Computed values

| Compound | Symmetry | System | Theory | Remark | Result |
|---|---|---|---|---|---|
| gas-phase dissociative electron attachment e⁻ + TaO(OMe)3 → Ta(OMe)3 + O⁻ | - | - | PBE0-D3(BJ)//ωB97X-D3(BJ) | not checked against measurements | reaction threshold energy from thermochemistry at 0 K 6.46 eV |
| amorphous Ga-Zn oxide (Ga:Zn = 2:1) | - | Ga atom (bonded to 5 O; to 4 O without the defect; 2.52 Å from the defect) at interstitial H (charge -1; as a hydroxyl; nearest metals Ga at 2.5 Å, Ga at 2.5 Å, Zn at 2.6 Å, Zn at 2.7 Å and Ga at 3.1 Å) | r²SCAN | such values missed their lab check; a learned potential made the glass; metals trap two of the electrons, and in HSE06 such forms are almost never as stable as charge +1; includes a lasting rearrangement of the glass | ⁷¹Ga C_Q 24.0 MHz; quadrupolar asymmetry parameter ηQ 0.44 |
| the Al adatom on Al-terminated D023 Al3Zr(112) | - | ideal cut, lowest-energy termination | RPBE | the same calculation in r2SCAN missed its lab check on pure metals' adatoms | migration energy along [-110] 0.33 eV; Ea of diffusion ∥ [-110], formation energy included, stoichiometric crystal at 300 °C 0.81 eV; ETS − E(lowest metastable state) on the migration path along [-110] 0.29 eV; hopping barrier across [-110] 1.01 eV; sum of formation and migration energies for diffusion across [-110], stoichiometric composition at 300 °C 1.49 eV |
| Al₀.₇₅Sc₀.₂₅N:Zr with compensating cation vacancies, layered hexagonal with the layers fixed flat, cation-site fractions 6.25% Zr and 2.08% vacant | - | 0 GPa, Al₃₂Sc₁₂Zr₃N₄₈ quasirandom supercell, single configuration | HSE06 on r2SCAN+rVV10 geometries | this method missed its lab check | computed band-gap energy (counting any defect levels) 2.84 eV |
| α-Al₂O₃ | - | calcium-on-aluminum substitution, overall spin moment 1 μB when the defect charge is 0, 0 μB when it is -1 | r2SCAN + one-dimensional multiphonon theory with HSE06 coupling | from an extrapolated curve; near or past the s-wave limit, so it only shows fast capture; such values missed their lab check badly, and real capture can be far faster | σp (direct multiphonon, 300 K, q = -1) 6.6e-14 cm² |
| I-substituted ZnO (P63mc, O-site dopant fraction 2.78%, dopant concentration 1.2×10²¹ cm⁻³) | - | periodic dopants in the neutral charge state, lattice vectors of the r2SCAN-relaxed undoped host, spin-orbit effects omitted | TASK on r2SCAN geometries | the same calculation in HSE06 missed its lab check | computed carrier-induced bandgap shift at matched electron density (undoped host, uniform neutralising background) -0.068 eV; shift of the absorption edge to higher energy in the dopant-free host with the same number of extra electrons in jellium 1.225 eV; electron effective mass from the plasma frequency (undoped host in jellium, same n) 0.458 m_0; unscreened plasma energy ħω_p of the undoped host at the same electron density in jellium 1.88 eV |
| Cr substitution at Mo paired with a neighbouring H adatom, free-standing 2D 2H-MoS₂ | - | - | rev-vdW-DF2 | not checked against measurements | formation energy when neutral (from bcc Cr, H2 gas and bcc Mo) 1.85 eV |
| beta-Si₃N₄ | - | defect pair of a vacancy on the nitrogen sublattice and a vacancy on the silicon sublattice, lowest formation energy configuration for each q | DD-r2SCAN | not checked against measurements | lowest principal elastic dipole moment at charge -3 and EF = Ev (positive sign: defect expands the lattice) -12.5 eV; elastic dipole tensor, middle principal component, q = -3, EF at VBM, positive if the defect expands the lattice 0.4 eV; elastic dipole tensor, max. principal value (q = -3, EF at VBM, > 0 for expansion) 7.2 eV |
| BF₂_ads on iridium (111) | - | - | optB88-vdW//rev-vdW-DF2 | the same calculation in rev-vdW-DF2 missed its lab check | reaction energy to form it from the gases HF, BH₃ and H₂ -3.85 eV |
| a-SiO₂ with OH:Si = 1:6 (Si₃₆O₇₅H₆ cell) | - | one CO molecule | r2SCAN+rVV10 | not checked against measurements; the glass is a bond-switching model | dissolution energy at the most favourable site (referenced to the free gas, negative for binding, 5-cell median) -0.34 eV; median of the minimum-energy-site solution energies of 5 cells (ZPVE included, free gas as reference, negative means bound) -0.30 eV |
| ferroelectric Pca2_1 Hf₀.₅Zr₀.₅O₂(001) film sandwiched between Mo(110) electrodes under short-circuit conditions | - | 8 cation planes thick, ordered alloy, bcc Mo strained to fit the film, single domain, polarization counted from cubic fluorite, with Si in place of all the outermost cations at its top interface, polarized away from the top interface | LDA on r2SCAN+rVV10 geometries | the same calculation in HSE06 missed its lab check | n-type Schottky barrier with polarisation pointing away from the interface 1.22 eV; electron Schottky barrier height with polarization pointing toward the interface 1.19 eV; φBp at the interface where P points from the electrode into the film 2.81 eV; depth of the valence-band maximum below the electrode Fermi level (P toward the interface) 2.84 eV |
| a-InGaZnO (In:Ga:Zn = 2:2:1) | - | In atom (bonded to 5 O at 2.08 to 2.33 Å), pristine structure from quench run 4 | LAK on r2SCAN geometries | such values missed their lab check, which had only other elements; a learned potential made the glass; the sign means little, as η is near 1 | QCC C_Q for In-115 -193 MHz |
| hexagonal WC | #187 | WC-type, (0001)[1-100] shear, other stress components relaxed | r²SCAN | - | minimum W–C distance at maximum stress among atoms that are neighbors in the unstrained crystal 2.08 angstrom; maximum W–C bond length at peak stress (bonds as defined in the unstrained crystal) 2.48 angstrom |
| amorphous InGaZnO4 (cooled at 3 K/ps) | - | nearest metal to an H on metal at an O vacancy holding two H (charge 0) | HSE06 on r2SCAN geometries | such values missed their lab check; a learned potential made the glass | mean absolute ⁶⁷Zn NQCC (C_Q) across 4 sites where that atom is Zn 24.8 MHz; minimum absolute nuclear quadrupole coupling constant C_Q of zinc-67 among 4 sites where that atom is zinc 14.6 MHz; 4-site maximum of the magnitude of C_Q = eQV_zz/h for Zn-67 where the atom in question is Zn 42.3 MHz; ⁶⁷Zn NQCC (C_Q) magnitude scatter (1σ, N = 4 Zn sites) 12.2 MHz |
| amorphous In-Ga-Zn oxide (In:Ga:Zn = 1:3:6) | - | O atom (bonded to 1 Ga and 3 Zn at 1.82 to 2.25 Å), defect-free, quenched sample 2 | LAK on r2SCAN geometries | such values missed their lab check; a learned potential made the glass | ¹⁷O QCC (C_Q) 3.57 MHz |
| α-cristobalite SiO2(101) with 4.9 single silanols per nm² | - | N atom (in H2MgN; bonded to 2 H and Mg) of the adsorbed product of the step O-Mg(C5H5)* + NH3 → O-Mg(NH2)* + CpH (earlier: MgCp2 binds at O-H and loses Cp as CpH), coverage 0.61 per nm² | r2SCAN ΔSCF on r2SCAN+rVV10 geometries | its lab check passed, but had no case like this; the product may have lower forms | N 1s binding energy (referenced to the vacuum level of the adsorbate-free surface, calibrated to one measured line) 402.34 eV |
| hexagonal SiC | #186 | single Shockley stacking fault (1SSF) (4,2) on the (0001) plane, 6H stacking, Zhdanov indices ordered towards the Si face, biaxial ε∥ = −2%, negative for compression | HSE06 on r2SCAN geometries | not checked against measurements | fault energy per unit area 2.2 mJ/m² |
| gas-phase dissociative attachment (e + IrO(OH) → OH⁻ + IrO) | - | - | CCSD(T)//ωB97X-D3(BJ) | not checked against measurements; some of this molecule's thresholds have a large triples correction; a ground state's spin is unsure | reaction threshold energy from thermochemistry at 0 K 3.00 eV |
| gas-phase reaction HfCl4 + SiH(OSiH3)3 → Hf(Si(OSiH3)3)Cl3 + HCl | - | second reactant: a molecular model of a hydride; surface modeled: silica | ωB97M-V on a saddle from the learned potential OrbMol-v2 | not checked against measurements; DFT didn't confirm this saddle | singlet TS electronic energy with respect to the isolated reactants 133.1 kJ/mol |
| wz-Al₀.₇₅Sc₀.₂₅N with Si and compensating vacancies on 6.25% and 2.08% of the cation lattice sites, respectively | - | film orientation (0001), +2% biaxial strain, Al₃₂Sc₁₂Si₃N₄₈ simulation cell, one quasi-random structure | LDA | not checked against measurements | static dielectric constant perpendicular to c at fixed strain 9.91; static relative permittivity εr along c at constant strain 14.68 |
| single aluminum atom on free-standing graphene with a triple vacancy | - | - | r2SCAN+rVV10 | this method missed its lab check | E_ads at the most favorable site, referenced to the isolated atom, positive for binding 6.39 eV; energy at the top of the pass-through barrier, relative to the atom far from the sheet -6.29 eV; energy of the Al atom at its global minimum site, bulk Al as reference -2.65 eV; energy relative to bulk Al at the transition state for passing through -2.56 eV; most favourable site energy, adatom on the perfect sheet taken as zero -5.31 eV; energy of the penetration transition state referenced to the adatom on the pristine sheet -5.22 eV |
| bare Mo(110) | - | surface Mo atom (bonded to H and 10 Mo; level with the adsorbate-free surface's top heavy atom; one of 2 alike) beside the adsorbed product of the step NMe2* → MeN=CH2* + H* (earlier: NMe2 is adsorbed alone), coverage 0.89 per nm² | PBEsol ΔSCF on r2SCAN+rVV10 geometries | its lab check passed, but had no case like this; the product may have lower forms | Mo 3d5/2 core-level binding energy (CLBE, Fermi-level reference, aligned to one measured peak) 227.72 eV; ΔBE(Mo 3d5/2) vs. the substrate peak -0.18 eV |
| HfO₂ with an amorphous structure | - | reaction Hf-O + NH3 → Hf-NH2 + H-O of one molecule with one Hf-O bond, at one 3.55 Å bond picked for a low transition state, with the attacked Hf bonded to 6 O, and the leaving O to 3 Hf at angles of 85°, 95° and 126° to the bond, in the product | r2SCAN+rVV10 | a learned potential made the glass; other bonds change too; the attacked bond doesn't fully break | partial charge of the attacked hafnium from Bader analysis 2.62 e; net atomic charge of the leaving O from Bader analysis -1.36 e; Bader charge of the molecule-derived N -1.46 e; AIM charge on the hydrogen atom being transferred 0.62 e |
| BH₂N(C(CH₃)(NCH₃))(CH₃) adsorbed on the Ru(0001) surface | - | - | RPBE//rev-vdW-DF2 | the same calculation in rev-vdW-DF2 missed its lab check | adsorption energy E_ads (negative = bound) -1.33 eV; formation energy referenced to gas-phase BH₃, NH₃, CH₄ and H₂ 2.72 eV |